Calculations on LaYSc₂O₆ (No. 187) (+2% axial strain in the [11̄00] direction) with PBE yield a theoretical smallest direct gap of 3.160 eV.